DFT results

triclinic Bi6Ti3RuO18 [P1, no. 1] / DFT-r2SCAN / DOS at the Fermi level (SOC included): 0.16 per eV per atom